Relaxed structures from a DFT study of the reaction Ru(EtCp)(dmpd)* → Ru(dmpd)* + (EtCp)* on Ru(10-15) precovered with 5.9 O per nm²

They can include metastable forms and reference structures, such as a clean host or a free molecule. Learned potentials proposed many of the starting structures, and made any amorphous part.

A slab (O10Ru100), relaxed in rev-vdW-DF2 with the first 50 atoms held:
110
Lattice="14.2115 0 0 -6.4626 11.9131 0 0 0 25" pbc="T T F"
Ru 7.378 0.919 6
Ru 6.086 3.301 6
Ru 4.793 5.684 6
Ru 3.501 8.067 6
Ru 2.208 10.449 6
Ru 0.273 0.148 6.134
Ru -1.02 2.53 6.134
Ru -2.312 4.913 6.134
Ru -3.605 7.296 6.134
Ru -4.897 9.678 6.134
Ru 4.793 1.058 6.803
Ru 3.501 3.441 6.803
Ru 2.208 5.824 6.803
Ru 0.916 8.206 6.803
Ru -0.377 10.589 6.803
Ru 11.899 0.287 6.937
Ru 10.607 2.67 6.937
Ru 9.314 5.053 6.937
Ru 8.022 7.435 6.937
Ru 6.729 9.818 6.937
Ru 2.208 1.198 7.607
Ru 0.916 3.581 7.607
Ru -0.377 5.963 7.607
Ru -1.669 8.346 7.607
Ru -2.962 10.729 7.607
Ru 9.314 0.427 7.741
Ru 8.022 2.81 7.741
Ru 6.729 5.192 7.741
Ru 5.437 7.575 7.741
Ru 4.144 9.957 7.741
Ru -0.377 1.338 8.411
Ru -1.669 3.72 8.411
Ru -2.962 6.103 8.411
Ru -4.254 8.485 8.411
Ru -5.547 10.868 8.411
Ru 6.729 0.567 8.544
Ru 5.437 2.949 8.544
Ru 4.144 5.332 8.544
Ru 2.852 7.714 8.544
Ru 1.559 10.097 8.544
Ru 11.25 1.477 9.214
Ru 9.957 3.86 9.214
Ru 8.665 6.242 9.214
Ru 7.372 8.625 9.214
Ru 6.08 11.008 9.214
Ru 4.144 0.706 9.348
Ru 2.852 3.089 9.348
Ru 1.559 5.471 9.348
Ru 0.267 7.854 9.348
Ru -1.026 10.237 9.348
Ru 8.661 1.609 10.031
Ru 7.377 4.003 10.037
Ru 6.067 6.386 10.028
Ru 4.786 8.755 10.032
Ru 3.495 11.148 10.008
Ru 0.279 3.229 10.127
Ru -1.014 5.614 10.105
Ru -2.305 8.004 10.122
Ru 1.573 0.864 10.154
Ru -3.599 10.377 10.157
Ru 3.479 6.518 10.732
Ru 6.079 1.75 10.813
Ru 4.802 4.152 10.818
Ru 2.227 8.912 10.804
Ru 0.904 11.294 10.816
Ru 13.163 0.964 10.931
Ru 11.876 3.37 10.925
Ru 10.573 5.738 10.938
Ru 9.289 8.123 10.932
Ru 7.996 10.504 10.938
Ru 3.468 1.869 11.626
Ru -0.411 9.039 11.614
Ru -1.712 11.403 11.639
Ru 10.552 1.152 11.748
Ru 9.341 3.491 11.697
Ru 2.158 4.263 11.662
Ru 0.877 6.641 11.655
Ru 6.781 8.305 11.713
Ru 7.972 5.856 11.836
Ru 5.393 10.636 11.85
Ru -0.43 4.444 12.31
Ru -1.678 6.752 12.303
Ru 0.919 2.096 12.37
Ru -2.888 9.173 12.367
Ru -4.176 11.615 12.396
Ru 8.084 1.203 12.517
Ru 6.73 3.751 12.535
Ru 2.896 10.801 12.504
Ru 5.469 5.999 12.641
Ru 4.135 8.457 12.633
Ru 12.458 2.24 13.123
Ru 11.307 4.598 13.094
Ru 10.005 6.871 13.136
Ru 8.678 9.356 13.143
Ru 7.397 11.707 13.147
Ru 2.916 6.207 13.156
Ru 4.061 3.786 13.31
Ru 1.538 8.496 13.29
Ru 5.356 1.34 13.421
Ru 0.224 10.914 13.363
O 7.14 5.461 13.629
O 4.504 10.18 13.613
O 7.101 2.26 13.841
O -0.125 1.627 14.011
O -3.858 8.587 14.007
O 4.479 7.057 14.073
O -5.132 11.097 14.051
O 4.289 2.568 14.612
O 0.677 9.391 14.596
O -0.776 11.828 14.655
